Calculated properties

Formula; Symmetry; Case; expt.; Theory; Remark; Result
SrCuGe; P213; -; -; r²SCAN; -; density of states N(E) averaged over approximately EF ± 0.4 eV 0.453 states/eV per atom
rhombohedral LaAlO3; R-3c; -; band gap 5.6 eV (perovskite); sX-LDA; -; "calculated max. energy gap near EF 5.123 eV; calculated energy separation between the highest filled and lowest empty states 5.123 eV"
monoclinic Ga2Al2PSb3; Cm; -; -; PET-MAD-S 1.6 (machine-learned potential); -; Debye temperature derived from elastic moduli 293.7 K
triclinic Co3Rh5Zn4B4; P1; -; -; r²SCAN; -; formation energy -0.29 eV/atom
trigonal Mo2Zn9Al3; P-3m1; V_Mo⁰ center, 42 atoms per supercell; -; PBEsol; -; density of states N(E) averaged over approximately EF ± 0.4 eV 0.292 states/eV per atom
hexagonal Sc3Pd2Al3Si; P-62m; -; -; PBEsol; -; bulk modulus B0 110 GPa
CdBiAsO5; P-1; -; -; r²SCAN; -; mean atomic volume 14.6 Å^3/atom
tetragonal Nb6WPt; I4/mmm; (100) surface plane, 6.9 Å thin film; -; HSE06; doubtful: it includes the strain energy of another functional's geometry; surface energy γ 2.61 J/m^2
cubic MnGa12; Im-3; Co_Mn center, 1-in-4 replacement; -; r2SCAN+rVV10; doubtful; "density of states N(E) averaged over approximately EF ± 0.4 eV 0.373 states/eV per atom; spin polarization ratio near the Fermi energy -8.79 %; total magnetic moment per cell 7.008 μB; maximum spin magnetic moment on a single atom 3.348 μB"
WSTe; -; In_W center (6-fold site) in a sheet, 1-in-12 replacement; -; r2SCAN+D3(BJ); -; "total magnetic moment per cell 0.996 μB; maximum spin magnetic moment on a single atom 0.207 μB"
trigonal La2Pd6B; P-3m1; (0001) surface plane, 10.6 Å thin film; -; HSE12s; -; density of states N(E) averaged over approximately EF ± 0.2 eV 0.234 states/eV per atom
SrAl; -; slab model of the (10-10) surface, t ≈ 12 Å, outermost Al atoms replaced with In; -; PBEsol; -; workfunction 2.96 eV